Computed values

According to TPSS, the (101) surface of KTlCl4 (I41/a) (12.6 Å film) has an ionisation energy of 7.24 eV.
At the r²SCAN level, orthorhombic Ir3RuW4 (Fmm2, #42) shows an E_form of -0.20 eV atom⁻¹.
According to PBEsol+DMFT, the (001) face of tetragonal MnTiSb (P4/nmm, #129) (12.1 Å thick layer) has a computed band gap of 0.00 eV.
At the HSE level, the neutral point defect V_N (next to 3 Al and 1 Nb) in trigonal AlNb3C2N2 (P3m1, #156) (32-atom supercell, elemental reference states) (remark: doubtful: it includes the strain energy of another functional's geometry) shows a ΔE_f of 3.74 eV.